First-principles data

At the r2SCAN ΔSCF on r2SCAN+rVV10 geometries level, a Mo atom (bonded to 6 F, and to N of the surface) of intact adsorbed MoF6 on bare GaN(10-10) (coverage 1.01 per nm²) (remark: not checked against measurements; less sure for a transition metal in a compound) shows an initial-state part of the Mo 3d5/2 shift (relative to Mo bonded to 6 F in gaseous MoF6) of -2.09 eV.

At the r2SCAN ΔSCF on r2SCAN+rVV10 geometries level, a Mo atom (in Cl3Mo; bonded to 3 Cl, and to 2 O of the surface) of the adsorbed product of the step O-H* + O-MoCl4* → (O)2MoCl3* + HCl (earlier: MoCl5 binds at O-H and loses Cl as HCl) on a-SiO₂ with OH coverage of 4.1 nm⁻² (coverage 0.69 × 10¹⁴ cm⁻²) (remark: not checked against measurements; one small patch, and a learned potential made the glass; the surface is metastable, as it has a lower form; the product may have lower forms; about the mean of a spin-split line; functionals disagree widely; less sure for a transition metal in a compound) shows an initial-state part of the Mo 3d5/2 shift (relative to Mo bonded to 6 C in gaseous hexacarbonylmolybdenum) of 4.31 eV.